Computed values

Task: estimate the DFT (PBE) result for Mo1 Nb1 (No. 221).
Answer: bulk modulus K 216 GPa

Task: estimate the PET-OMat-S (machine-learned potential) result for ScAuAl (P63mc).
Answer: bulk modulus K 92 GPa